Simulation summary

With r²SCAN, we obtain for Ga3SiB2O8(BO3) (space group P1) (non-spin-polarized) a ΔHf of -2.38 eV per atom.

Calculations on Cu2RuS3 (space group P1) with r²SCAN+rVV10 yield a ΔHf of -0.42 eV per atom.